First-principles data

At the rev-vdW-DF2 level, BTe [No. 42] (remark: doubtful) shows a mean electron effective mass of 0.30 electron masses.
According to DFT-LDA, CaK2Se2 [No. 164] (-0.8% biaxial strain parallel to (10-10)) has a mean electron effective mass of 0.24 electron masses.
At the HSE06+D3 level, C34H54Te2 [No. 2] shows a mean electron effective mass of 3.97 electron masses.
According to LDA+SOC, Cl6CsIrMg [No. 149] (remark: doubtful) has a mean electron effective mass of 2.66 electron masses.
At the DFT-LDA level, C4H6I2N2Zn [No. 63] (at 4 GPa) shows a mean electron effective mass of 1.46 electron masses.
According to HSE, MgPb4SSe4 [I4/m] (at 1.5 GPa) has a mean electron effective mass of 0.20 electron masses.
At the GGA-PBEsol level, B5PAs2Sb2 [Imm2] (remark: doubtful: the gap is so narrow that the bands may be inverted) shows a mean electron effective mass of 0.33 electron masses.
According to r2SCAN+D4, In2SeS [P-6m2] (+2% biaxial strain in the (0001) plane, other dimensions held) has a mean electron effective mass of 0.14 electron masses.